DFT results

Q: What does r²SCAN+rVV10 give for Sr2V3O9 (space group Cc)?
A: The formation enthalpy is -3.00 eV per atom.

Task: estimate the DFT-r2SCAN result for RbCu4Se3 (space group P4/mmm, tetragonal).
Answer: mass density 5.94 g/cm3, energy relative to competing phases 12 meV atom⁻¹, E_coh 3.44 eV per atom and density of states at the Fermi energy 0.39 per eV per atom

Task: estimate the RPBE result for the (113) surface plane of LaNi5P3 (space group Cmcm, orthorhombic) (slab: large).
Answer: DFT-RPBE adsorption energy E_ads of O -0.64 eV

Q: What does r²SCAN+U give for Co16GeO3(CO3)15 (space group R32, rhombohedral)?
A: The calculated bandgap energy is 3.18 eV.

Task: estimate the r²SCAN+U result for the (111) surface of MnSc2O4 (space group Fd-3m).
Answer: surface energy 1.64 J m-2

Task: estimate the DFT-r2SCAN result for the (01-12) surface plane of Ba3Sc4O9 (space group R-3, rhombohedral).
Answer: surface energy 0.93 J m-2

Task: estimate the the study of adsorption in HSE06 (starting from r²SCAN's structures) result for the (10-14) surface plane of Mo15Se19 (space group R-3c, rhombohedral).
Answer: H adsorption energy (HSE06) 0.22 eV

Q: What does DFT-r2SCAN give for ZrAuZn (space group P6_3/mmc, hexagonal)?
A: The shear modulus G is 31 GPa and the Young's modulus is 87 GPa.

Q: What does DFT-r2SCAN give for Co4In13 (space group C2/m, monoclinic) (remark: the magnetic order is undecided)?
A: The max. atomic moment is 1.54 Bohr magnetons, the saturation magnetisation μ_0M_s is 0.06 T and the magnitude of the spin polarization at the Fermi level is 5 %.

Q: What does DFT-r2SCAN give for Y2Al (space group Pnma, orthorhombic)?
A: The shear modulus G is 31 GPa and the Young's modulus is 79 GPa.

Q: What does DFT-HSE06 give for SrAlGeH (space group P3m1, trigonal)?
A: The calculated bandgap energy is 1.22 eV.

Q: What does DFT-r2SCAN give for the (10-2) surface plane of Mg4ScAl3Cr4S16 (space group P2/m, monoclinic)?
A: The surface energy is 1.05 J m-2.

Q: What does r²SCAN+D4 give for Ga2Se5 (space group C2/m)?
A: The magnetic moment per atom is 0.00 Bohr magnetons per atom.

Task: estimate the the study of a defect (r²SCAN+rVV10, along one configuration coordinate) result for lithium at the zinc position in Zn(N3)2 (space group P2_1/c, monoclinic).
Answer: FWHM of the defect emission band at 300 K 0.87 eV and Huang-Rhys factor of the defect 331.5

Q: What does DFT-HSE06 give for CePa2O7 (space group R-3m)?
A: The magnetic moment per atom is 0.00 Bohr magnetons per atom.

Q: What does DFT-HSE06 give for YAl15As16S48 (space group Cm, monoclinic)?
A: The calculated bandgap energy is 1.81 eV.